Within PBEsol on HSE06 geometries, the N vacancy neighboring substitutional Zr on the Al site in wurtzite AlN (charge -1, spin 1/2, about Cs symmetry, nucleus: Al with 4 N at 1.87 to 1.90 Å, 5.3 Å from the atom with the most spin, mean of 2 alike) (remark: the sign means little, as η is near 1) is found to have an aluminum-27 nuclear quadrupole coupling eQV_zz/h of 2.03 MHz.